Computed values

compound & space group & system & functional & remark & defect formation energy with EF halfway between the VBM and CBM [eV] & preferred defect charge q with the electron chemical potential at mid-gap [e] \\
\hline
MgZnO2 & Pmc21 & Mg-site La (LaMg), ordered compound, μi set to the pure elements & rev-vdW-DF2 with HSE06 band edges & not converged with the cell's size; not checked against measurements & -1.29 & 1 \\